Relaxed structures from a DFT study of the recoil ejection of Cl from the surface of initially bare Al(100), then modified (added Cl: 0.8 per nm²)

They can include metastable forms, forms that only their symmetry keeps from distorting, and reference structures, such as a clean host or a free molecule. Many lattices were held, and may come from another functional. Learned potentials proposed many of the starting structures, and made any amorphous part.

A slab (80 Al and 1 Cl atoms), relaxed in r2SCAN with the first 32 atoms held:
81
Lattice="11.281 0 0 0 11.281 0 0 0 24" pbc="T T F"
Al 1.41 1.41 2
Al 4.23 1.41 2
Al 7.051 1.41 2
Al 9.871 1.41 2
Al 1.41 4.23 2
Al 4.23 4.23 2
Al 7.051 4.23 2
Al 9.871 4.23 2
Al 1.41 7.051 2
Al 4.23 7.051 2
Al 7.051 7.051 2
Al 9.871 7.051 2
Al 1.41 9.871 2
Al 4.23 9.871 2
Al 7.051 9.871 2
Al 9.871 9.871 2
Al 0 0 3.994
Al 2.82 0 3.994
Al 5.641 0 3.994
Al 8.461 0 3.994
Al 0 2.82 3.994
Al 2.82 2.82 3.994
Al 5.641 2.82 3.994
Al 8.461 2.82 3.994
Al 0 5.641 3.994
Al 2.82 5.641 3.994
Al 5.641 5.641 3.994
Al 8.461 5.641 3.994
Al 0 8.461 3.994
Al 2.82 8.461 3.994
Al 5.641 8.461 3.994
Al 8.461 8.461 3.994
Al 1.411 1.407 6.058
Al 4.234 1.412 6.069
Al 7.051 1.417 6.103
Al 9.868 1.412 6.07
Al 1.411 4.233 6.059
Al 4.234 4.229 6.069
Al 7.051 4.223 6.103
Al 9.868 4.229 6.069
Al 4.229 7.049 6.068
Al 9.873 7.049 6.068
Al 1.411 7.068 6.06
Al 7.051 7.054 6.056
Al 1.411 9.854 6.06
Al 4.229 9.873 6.068
Al 7.051 9.868 6.056
Al 9.873 9.873 6.068
Al 0.006 2.82 8.108
Al 2.817 2.82 8.108
Al 0.012 5.656 8.123
Al 2.811 5.656 8.123
Al 5.63 5.668 8.125
Al 8.473 5.668 8.125
Al 0.009 8.461 8.142
Al 2.812 8.461 8.142
Al 5.636 8.461 8.148
Al 8.466 8.461 8.148
Al 0.011 11.266 8.123
Al 2.811 11.266 8.123
Al 5.63 11.253 8.125
Al 8.473 11.253 8.125
Al 5.649 2.82 8.205
Al 8.454 2.821 8.206
Al 4.169 1.393 10.123
Al 9.934 1.393 10.123
Al 4.168 4.247 10.122
Al 9.935 4.247 10.123
Al 7.052 1.32 10.179
Al 1.411 1.411 10.162
Al 1.411 4.229 10.162
Al 7.051 4.322 10.177
Al 1.411 7.054 10.178
Al 4.219 7.056 10.17
Al 7.051 7.057 10.193
Al 9.884 7.056 10.17
Al 1.411 9.868 10.178
Al 4.218 9.865 10.17
Al 7.051 9.866 10.193
Al 9.884 9.866 10.17
Cl 7.052 2.823 12.018
